BaSiF6 (barium fluorosilicate) [R-3m]; a search for hops corrected in HSE06 (with a learned potential, which alone relaxed some or all structures); HSE06 hybrid-functional 3D percolation barrier for fluorine vacancy hopping 1.092 eV
LiSbF6 [R-3]; a search for hops corrected in HSE06 (with a learned potential, which alone relaxed some or all structures) (remark: here with no correction for the supercell's size); HSE06 hybrid-functional 3D percolation barrier for fluorine vacancy hopping 0.57 eV
Mg2FeF6 [P42/mnm]; a search for hops corrected in HSE06 (with a learned potential, which alone relaxed some or all structures); HSE06 hybrid-functional 3D percolation barrier for fluorine vacancy hopping 0.657 eV